DFT results

Task: estimate the r2SCAN molecular dynamics result for one impact of a neutral 8 eV He atom on W(100) without adsorbates (incident along the normal, on a line that passes 0.70 Å from W at the top and 1.57 Å from W 1.5 Å below the top, slab at 0 K, at the moment of the greatest force on the projectile) (remark: one trajectory, not a mean).
Answer: instantaneous force on the projectile 27.0 eV/Å, projectile–W nearest-neighbor distance 1.29 angstrom, projectile depth d below the host's uppermost atom (d < 0 above it) -1.03 angstrom and projectile kinetic energy 2.02 eV